An inhibitor layer of benzenethiol (bound by PhSH + OH* → C6H5S* + H2O) on a-Al2O3 (7.2 OH/nm²) (1.11 nm² cell) was studied in optB88-vdW//r2SCAN+rVV10 (remark: r2SCAN+rVV10 missed its lab check on layers' densities and losses; one patch of a glass that a learned potential made; the full layer is unfavourable at 200 °C and 100 Pa; the slab has a lower form), where its mean reaction energy of the molecules added between 1.8 and 2.7 per nm² equals 0.21 eV and its mean reaction energy of the molecules added between 2.7 and 3.6 per nm² equals 0.23 eV.
Within PBE0-D3(BJ)//ωB97X-D3(BJ), the gas-phase dissociative ionization e⁻ + P(OMe) → P + OCH3⁺ (rearranged) + 2 e⁻ (remark: not checked against measurements) is found to have a thermochemical reaction threshold ΔE(0 K) of 10.58 eV.
Within LAK on r2SCAN geometries, an O atom (bonded to 1 In, 2 Ga and 1 Zn; 2.90 Å from the defect) at an O vacancy (charge +2; the missing O was bonded to 2 In and 1 Ga; nearest metals Ga at 2.1 Å, In at 2.5 Å, In at 2.5 Å, Ga at 2.6 Å and Ga at 3.3 Å) in a-InGaZnO4 (remark: such values missed their lab check; a learned potential made the glass) is found to have a ¹⁷O quadrupole coupling C_Q (eQV_zz/h) of 2.11 MHz.
C substituting for N in a TiN(001)/monoclinic HfO2(010)/TiN(001) stack (in the electrode's outer plane at interface 1, at a site bonded to 5 Ti, 9.4×10¹³ per cm²) was studied in LAK (remark: one site in one model; not checked against measurements), where its defect formation energy at the Fermi energy of the electrode relative to graphite and N2 molecules equals 2.09 eV.
An O atom (bonded to 2 In, 1 Ga and 1 Zn; 3.35 Å from the defect) at interstitial H (charge -1; as a hydroxyl; nearest metals Ga at 2.3 Å, In at 2.5 Å, In at 2.7 Å, In at 2.9 Å and Zn at 3.2 Å) in amorphous mixed oxide of indium, gallium and zinc in the atomic proportions 2:2:1 was studied in HSE06 on r2SCAN geometries (remark: such values missed their lab check; a learned potential made the glass; metals trap two of the electrons, and in HSE06 such forms are almost never as stable as charge +1), where its ¹⁷O quadrupole coupling C_Q (eQV_zz/h) equals 3.30 MHz.
Within rev-vdW-DF2//r2SCAN+rVV10, the etch step (*Si)2(*SiH)CH + F2(g) → (*Si)2CHF + *SiHF (F2 breaking the C-Si dimer bond; C in place of the reacting Si atom) on Si(100)-(2×1), with one H on each dimer atom (1.18 nm² cell) (remark: not checked against measurements) is found to have a ΔEr for the best of the sites examined (separated reactants to product) of -6.16 eV.
Within LAK on r2SCAN geometries, an O atom (bonded to 3 In and 1 Zn at 1.96 to 2.33 Å) in amorphous mixed oxide of indium, gallium and zinc in the atomic proportions 2:1:2 (defect-free, quenched sample 1) (remark: such values missed their lab check; a learned potential made the glass) is found to have a ¹⁷O quadrupole coupling C_Q (eQV_zz/h) of -1.98 MHz.
Within PBEsol on rescaled r2SCAN geometries, a self-supporting film (orientation (110), thickness 0.76 nm) of copper (Cu) (space group Fm-3m) (6 atomic layers, with 5.5 N atoms/nm² adsorbed in an ordered layer on the top face) is found to have a DOS(EF) normalised by the number of atoms in the conductor of 0.212 states/(eV atom).